First-principles data

Within r²SCAN+rVV10//rev-vdW-DF2, Rh3P2 (P-4m2) (remark: not checked against measurements; has imaginary modes) is found to have a harmonic free energy of formation at 200 °C (from solid Rh and black phosphorus) of -0.766 eV/atom, a harmonic free energy of formation at 300 °C (from solid Rh and black phosphorus) of -0.768 eV/atom and a harmonic free energy of formation at 400 °C (from solid Rh and black phosphorus) of -0.770 eV/atom.

epsilon-HfH2 (I4/mmm) was studied in RPBE//rev-vdW-DF2 (remark: not checked against measurements), where its harmonic free energy of formation at 200 °C (from solid Hf and H2 gas at 1 bar) equals -0.121 eV/atom, its harmonic free energy of formation at 300 °C (from solid Hf and H2 gas at 1 bar) equals -0.071 eV/atom and its harmonic free energy of formation at 400 °C (from solid Hf and H2 gas at 1 bar) equals -0.022 eV/atom.

Within optB88-vdW//rev-vdW-DF2, AlCl3 (C2/m) (remark: not checked against measurements) is found to have a harmonic free energy of formation at 200 °C (from solid Al and Cl2 gas at 1 bar) of -1.477 eV/atom, a harmonic free energy of formation at 300 °C (from solid Al and Cl2 gas at 1 bar) of -1.414 eV/atom and a harmonic free energy of formation at 400 °C (from solid Al and Cl2 gas at 1 bar) of -1.353 eV/atom.

CrB-type scandium monosilicide was studied in r²SCAN+rVV10//rev-vdW-DF2 (remark: not checked against measurements; counts from a magnetic state of an element, which rev-vdW-DF2 finds nonmagnetic), where its harmonic free energy of formation at 200 °C equals -0.882 eV/atom, its harmonic free energy of formation at 300 °C equals -0.879 eV/atom and its harmonic free energy of formation at 400 °C equals -0.875 eV/atom.

Within RPBE//rev-vdW-DF2, Ti$_{7}$P$_{4}$ (C2/m, #12) (remark: not checked against measurements) is found to have a harmonic free energy of formation at 200 °C (from solid Ti and black phosphorus) of -1.091 eV/atom, a harmonic free energy of formation at 300 °C (from solid Ti and black phosphorus) of -1.084 eV/atom and a harmonic free energy of formation at 400 °C (from solid Ti and black phosphorus) of -1.078 eV/atom.

tantalum pentaiodide (TaI$_{5}$) (Pnma, #62) was studied in r²SCAN+rVV10//rev-vdW-DF2 (remark: not checked against measurements), where its harmonic free energy of formation at 200 °C (from solid Ta and I2 gas at 1 bar) equals -0.536 eV/atom, its harmonic free energy of formation at 300 °C (from solid Ta and I2 gas at 1 bar) equals -0.473 eV/atom and its harmonic free energy of formation at 400 °C (from solid Ta and I2 gas at 1 bar) equals -0.411 eV/atom.

Pd5Al (Pnma) was studied in RPBE//rev-vdW-DF2 (remark: not checked against measurements; counts from a falsely ferromagnetic state of an element), where its harmonic free energy of formation at 200 °C equals -0.449 eV/atom, its harmonic free energy of formation at 300 °C equals -0.448 eV/atom and its harmonic free energy of formation at 400 °C equals -0.448 eV/atom.

Within r²SCAN+rVV10//rev-vdW-DF2, WAl$_{12}$ (Im$\bar{3}$, #204) (remark: not checked against measurements) is found to have a harmonic free energy of formation at 200 °C of -0.053 eV/atom, a harmonic free energy of formation at 300 °C of -0.051 eV/atom and a harmonic free energy of formation at 400 °C of -0.048 eV/atom.

ZrZn (Pm-3m) was studied in RPBE//rev-vdW-DF2 (remark: not checked against measurements), where its harmonic free energy of formation at 200 °C equals -0.249 eV/atom, its harmonic free energy of formation at 300 °C equals -0.244 eV/atom and its harmonic free energy of formation at 400 °C equals -0.239 eV/atom.

Within r²SCAN+rVV10//rev-vdW-DF2, triniobium octachloride (Nb$_{3}$Cl$_{8}$) (P$\bar{3}$m1, #164) (remark: not checked against measurements; open d shells are described poorly without a U) is found to have a harmonic free energy of formation at 200 °C (from solid Nb and Cl2 gas at 1 bar) of -1.332 eV/atom, a harmonic free energy of formation at 300 °C (from solid Nb and Cl2 gas at 1 bar) of -1.269 eV/atom and a harmonic free energy of formation at 400 °C (from solid Nb and Cl2 gas at 1 bar) of -1.207 eV/atom.

tricobalt boride (Co$_{3}$B) (Pnma, #62) was studied in optB88-vdW//rev-vdW-DF2 (remark: not checked against measurements; a lower electronic state may exist), where its harmonic free energy of formation at 200 °C equals -0.170 eV/atom, its harmonic free energy of formation at 300 °C equals -0.171 eV/atom and its harmonic free energy of formation at 400 °C equals -0.172 eV/atom.

Within optB88-vdW//rev-vdW-DF2, tantalum tetraiodide (TaI$_{4}$) (P$\bar{1}$, #2) (remark: not checked against measurements) is found to have a harmonic free energy of formation at 200 °C (from solid Ta and I2 gas at 1 bar) of -0.505 eV/atom, a harmonic free energy of formation at 300 °C (from solid Ta and I2 gas at 1 bar) of -0.443 eV/atom and a harmonic free energy of formation at 400 °C (from solid Ta and I2 gas at 1 bar) of -0.382 eV/atom.